Computed values

The Si_Hf-B_Si associate in hafnon (HfSiO4) (charge 0, spin 1/2, about C1 symmetry, nucleus: Si with 4 O at 1.59 to 1.66 Å, 3.13 Å from the atom with the most spin) was studied in DFT-HSE06 (remark: a lower, rearranged state exists), where its net spin on the atom (in its Voronoi cell) equals 0.005 electrons, its net s spin on the atom (in its PAW sphere) equals -0.001 electrons, its net p spin on the atom (in its PAW sphere) equals -0.001 electrons and its net d spin on the atom (in its PAW sphere) equals 0.005 electrons. Within DFT-HSE06, Co_Ti in tetragonal SrTiO3 in I4/mcm (charge -2, spin 3/2, about Ci symmetry, nucleus: Ti with 6 O at 1.81 to 2.05 Å, 3.86 Å from the atom with the most spin, mean of 4 alike) (remark: some of the distortion may be the host's own) is found to have a net spin on the atom (in its Voronoi cell) of 0.009 electrons, a net s spin on the atom (in its PAW sphere) of 0.001 electrons, a net p spin on the atom (in its PAW sphere) of 0.001 electrons and a net d spin on the atom (in its PAW sphere) of 0.010 electrons. Within r2SCAN on HSE06 geometries, Zr_La in hexagonal La2O3 in P-3m1 (charge 0, spin 1/2, about Cs symmetry, nucleus: La with 7 O at 2.36 to 2.69 Å, 4.02 Å from the atom with the most spin, mean of 2 alike) (remark: this charge is never the stable one) is found to have a net spin on the atom (in its Voronoi cell) of 0.007 electrons. Ta_Si in zinc-blende SiGe (an ordered alloy, charge 0, spin 1/2, about D2d symmetry, nucleus: Ge with 3 Si at 2.39 to 2.40 Å and 1 Ta at 2.53 Å, 2.53 Å from the atom with the most spin, mean of 4 alike) was studied in DD-PBE0 on HSE06 geometries, where its net spin on the atom (in its Voronoi cell) equals 0.021 electrons. Within DD-PBE0 on HSE06 geometries, the H_i-Y_Zr associate in monoclinic ZrO2 (charge -1, spin 1/2, about C1 symmetry, nucleus: Zr with 7 O at 2.05 to 2.29 Å, 5.7 Å from the atom with the most spin) (remark: this charge is never the stable one) is found to have a net spin on the atom (in its Voronoi cell) of 0.007 electrons. The Sc_Hf-C_O associate in monoclinic HfO2 in P2_1/c (charge +2, spin 1/2, on the O site with 3 Hf at a mean 2.08 Å, about C1 symmetry, nucleus: Hf with 7 O at 2.07 to 2.21 Å, 2.9 Å from the atom with the most spin) was studied in PBEsol on HSE06 geometries, where its net spin on the atom (in its Voronoi cell) equals 0.013 electrons. Within DFT-HSE06, the N_As-Ga_As associate in zinc-blende GaAs in F-43m (charge 0, spin 1, about Cs symmetry, nucleus: Ga with 3 As at 2.44 to 2.45 Å and 1 Ga at 2.59 Å, 2.59 Å from the atom with the most spin, mean of 2 alike) (remark: the ground state is unsure) is found to have a net spin on the atom (in its Voronoi cell) of 0.240 electrons, a net s spin on the atom (in its PAW sphere) of 0.025 electrons, a net p spin on the atom (in its PAW sphere) of 0.169 electrons and a net d spin on the atom (in its PAW sphere) of 0.017 electrons. Au_Ga in zinc-blende GaP in F-43m (charge -1, spin 1/2, about Cs symmetry, nucleus: P with 3 Ga at 2.31 to 2.35 Å and 1 Au at 2.40 Å, 3.85 Å from the atom with the most spin, mean of 2 alike) was studied in DFT-HSE06, where its net spin on the atom (in its Voronoi cell) equals 0.083 electrons, its net s spin on the atom (in its PAW sphere) equals 0.004 electrons, its net p spin on the atom (in its PAW sphere) equals 0.045 electrons and its net d spin on the atom (in its PAW sphere) equals 0.002 electrons. Os on In's site in bixbyite In2O3 in Ia-3 (charge +2, spin 3/2, on the In site with 6 O at a mean 2.18 Å, about S6 symmetry, nucleus: Os with 6 O at 1.97 to 1.98 Å, part of the defect and with the most spin) was studied in r2SCAN on HSE06 geometries, where its net spin on the atom (in its Voronoi cell) equals 2.013 electrons. The W_Hf-La_Hf associate in HfZrO4 in Pc (polar orthorhombic phase, Hf and Zr in alternate (001) planes, charge -2, spin 3/2, about C1 symmetry, nucleus: La with 8 O at 2.23 to 3.00 Å, part of the defect, 3.44 Å from the atom with the most spin) was studied in DD-PBE0 on HSE06 geometries, where its net spin on the atom (in its Voronoi cell) equals 0.006 electrons. The Ge_Si-F_C associate in 4H-SiC in P6_3mc (4H polytype, charge 0, spin 1/2, on the hexagonal site of Si and the quasi-cubic site of C, about C1 symmetry, nucleus: Si with 4 C at 1.89 to 1.90 Å, 2.66 Å from the atom with the most spin) was studied in r2SCAN on HSE06 geometries, where its net spin on the atom (in its Voronoi cell) equals 0.066 electrons. Li on Mg's site next to Ti on Mg's site in MgO in Fm-3m (charge 0, spin 1/2, about Cs symmetry, nucleus: Ti with 6 O at 1.97 to 2.13 Å, part of the defect and with the most spin) was studied in DFT-HSE06, where its net spin on the atom (in its Voronoi cell) equals 0.890 electrons, its net s spin on the atom (in its PAW sphere) equals 0.006 electrons, its net p spin on the atom (in its PAW sphere) equals 0.007 electrons and its net d spin on the atom (in its PAW sphere) equals 0.862 electrons. A complex of the vanadium interstitial and a substitutional Au atom in c-Si (charge +2, spin 1, about C2v symmetry, nucleus: Si with 4 Si at 2.34 to 2.35 Å, 4.8 Å from the atom with the most spin, mean of 2 alike) was studied in DFT-HSE06, where its net spin on the atom (in its Voronoi cell) equals 0.018 electrons, its net s spin on the atom (in its PAW sphere) equals 0.003 electrons, its net p spin on the atom (in its PAW sphere) equals 0.006 electrons and its net d spin on the atom (in its PAW sphere) equals 0.001 electrons. The Si_Al-Li_Al associate in 2H-AlN (charge 0, spin 1/2, about C1 symmetry, nucleus: Si with 4 N at 1.71 to 1.80 Å, part of the defect, 3.78 Å from the atom with the most spin) was studied in PBEsol on HSE06 geometries, where its net spin on the atom (in its Voronoi cell) equals 0.000 electrons. The vanadium interstitial in alpha-Ge (at the measured lattice, charge +1, spin 2, about Td symmetry, nucleus: Ge with 4 Ge at 2.45 Å, 4.71 Å from the atom with the most spin, mean of 12 alike) was studied in DD-PBE0 on HSE06 geometries (remark: a mean over unlike nuclei or directions), where its net spin on the atom (in its Voronoi cell) equals 0.005 electrons. Within DFT-HSE06, Li on Ga's site next to Si on Ga's site in wurtzite GaN in P63mc (charge 0, spin 1/2, about Cs symmetry, nucleus: Si with 4 N at 1.73 to 1.79 Å, part of the defect, 5.13 Å from the atom with the most spin) is found to have a net spin on the atom (in its Voronoi cell) of 0.000 electrons. Within r2SCAN on HSE06 geometries, the Zr_Al-F_O associate in corundum (Al2O3) (charge +1, spin 1/2, about C1 symmetry, nucleus: Zr with 5 O at 1.99 to 2.16 Å and 1 F at 2.12 Å, part of the defect and with the most spin) is found to have a net spin on the atom (in its Voronoi cell) of 0.669 electrons. W_Sn in rutile SnO2 (charge +1, spin 1/2, about D2h symmetry, nucleus: Sn with 6 O at 2.05 to 2.10 Å, 3.22 Å from the atom with the most spin, mean of 2 alike) was studied in PBEsol on HSE06 geometries (remark: sensitive to the k-mesh), where its net spin on the atom (in its Voronoi cell) equals 0.033 electrons. Within DFT-HSE06, Rh on Zn's site in wurtzite ZnO in P63mc (charge +1, spin 1, about C3v symmetry, nucleus: Rh with 5 O at 2.04 to 2.08 Å, part of the defect and with the most spin) is found to have a net spin on the atom (in its Voronoi cell) of 1.453 electrons, a net s spin on the atom (in its PAW sphere) of 0.002 electrons, a net p spin on the atom (in its PAW sphere) of 0.032 electrons, a net d spin on the atom (in its PAW sphere) of 1.346 electrons and a net f spin on the atom (in its PAW sphere) of 0.001 electrons. The C_P-C_P associate in zinc-blende InP (charge +1, spin 1/2, about Cs symmetry, nucleus: P with 4 In at 2.55 to 2.57 Å, 2.55 Å from the atom with the most spin, mean of 2 alike) was studied in r2SCAN on HSE06 geometries (remark: this charge is never the stable one), where its net spin on the atom (in its Voronoi cell) equals 0.044 electrons.